At the r2SCAN level, Ti₅VC₅ [C2/m] shows a permittivity at 633 nm (ε1) of 2.6 and a permittivity at 633 nm (ε2) of 19. At the r2SCAN level, Fe2Pd [Fd-3m] shows a colour CIELAB (L*) of 78, a colour CIELAB (a*) of -1, a colour CIELAB (b*) of -4 and a colour CIELAB (C*) of 4.